| compound | space group | functional | result |
|---|---|---|---|
| TiPdPtGa | F-43m | r²SCAN | reflectance (450 nm) 36 %; reflectance (550 nm) 48 %; reflectance (633 nm) 47 %; reflectance (650 nm) 45 % |
| Li2In2TeSe3 | C2 | r2SCAN+rVV10 | volume 27.4 Å³ per atom |
| MgTi$_{3}$Se$_{6}$ | P2$_{1}$/m | r2SCAN+rVV10 | mean Bader basin volume (Mg) 5.6 Å³; mean Bader basin volume (Ti) 10.3 Å³; mean Bader basin volume (Se) 29.4 Å³ |
| LaRhPd$_{2}$Al$_{4}$ | R$\bar{3}$m | r²SCAN | electrons per atom (filled shells, Pd 4d) 9.3; band centre from the Fermi level (filled shells, Pd 4d) -4.10 eV; electrons per atom (filled shells, Al 3p) 2.1; band centre from the Fermi level (filled shells, Al 3p) -3.53 eV |
| Hf$_{3}$Pd$_{2}$Zn | P4mm | r²SCAN | net spin moment (with spin-orbit coupling) 0.51 μB per formula unit |
| Ba$_{2}$RhIrZn$_{6}$ | R$\bar{3}$m | r²SCAN | volume 22.2 Å³ per atom |
| C9H5BrO2 | P21 | r2SCAN+rVV10 | electrons per atom (filled shells, C 2p) 2.7; band centre from the valence band top (filled shells, C 2p) -5.00 eV; electrons per atom (filled shells, H 1s) 0.7; band centre from the valence band top (filled shells, H 1s) -5.93 eV; electrons per atom (filled shells, O 2p) 4.4; band centre from the valence band top (filled shells, O 2p) -3.85 eV |
| C$_{8}$H$_{15}$B$_{9}$O$_{2}$Ru | P2$_{1}$ | r2SCAN+rVV10 | electron density of states mass 3.5 m_e; effective density of conduction states at 300 K 1.7e+20 per cm³; distance to the next conduction band 0.00 eV; hole mass 24 m_e; hole density of states mass 16 m_e; effective density of valence states at 300 K 1.7e+21 per cm³ |
| LaInBi$_{3}$ | P2$_{1}$/m | r2SCAN+rVV10 | unscreened plasma energy of free electrons 2.96 eV; least unscreened plasma energy over polarisations 1.93 eV; lowest plasmon 12.47 eV; plasmonic quality −ε1/ε2 at 633 nm 0.07; sunlight absorbed by an opaque piece 37 %; daylight through a 10 nm film 16 % |
| BaAg5In7 | Imm2 | r²SCAN | electrons per atom (filled shells, In 5p) 2.2; band centre from the Fermi level (filled shells, In 5p) -3.25 eV |
| Cu$_{2}$ZnInS$_{4}$ | I$\bar{4}$2m | r²SCAN | field gradient Vzz (Cu) 0.79 ×10²¹ V/m²; field gradient's asymmetry (Cu) 0.00; quadrupole coupling size (Cu) 4.18 MHz; highest NQR line (Cu) 2.09 MHz; field gradient Vzz (Zn) -0.88 ×10²¹ V/m²; field gradient's asymmetry (Zn) 0.00 |
| C$_{15}$H$_{16}$N$_{2}$O$_{4}$S | P$\bar{1}$ | r2SCAN+rVV10 | theoretical band gap 3.36 eV |
| LaAu$_{3}$Al$_{2}$ | Cmmm | r²SCAN | mean Bader charge (La) 1.64 e; mean Bader charge (Au) -1.38 e; mean Bader charge (Al) 1.25 e |
| Ag5Si2Te7 | Cc | HSE06 | theoretical band gap 0.00 eV |
| La$_{5}$Y$_{4}$Mg | P4/mmm | r²SCAN | theoretical band gap 0.00 eV |
| Cr$_{3}$TeBr$_{7}$ | P3m1 | r2SCAN+U+rVV10 | mean Bader basin volume (Cr) 10.7 Å³; mean Bader basin volume (Te) 35.5 Å³; mean Bader basin volume (Br) 32.3 Å³ |